r2SCAN+rVV10 predicts that initially unpassivated GaAs(110) with bromine adsorbed to an areal density of 3.0 atoms/nm² (lateral cell area of 1.35 nm²) (remark: a rebuilt layer, which a real surface needn't reach; from a provisional projection) has a mean ICOHP in the unmodified structure for the back bonds to As that remain intact when surface Ga binds 2 added Br and is lifted of -5.55 eV and an average ICOHP(Ga–As) after modification over the back bonds that remain intact for a lifted surface Ga bound to 2 added Br of -4.85 eV.